PBE+D3 predicts that KMgH3 [Pm-3m] (+1.5% biaxial strain in the (001) plane, other dimensions held) has an energy relative to the unstrained cell of 1.489 meV/atom and a mean in-plane stress, positive in tension of 1.192 GPa. rigid-ion Morse (force field) predicts that ordered Mg₀.₅Zn₀.₅O [P3m1] (+2.4% biaxial strain in the (0001) plane, other dimensions held) has an energy relative to the unstrained cell of 12.62 meV/atom and a mean in-plane stress, positive in tension of 6.715 GPa.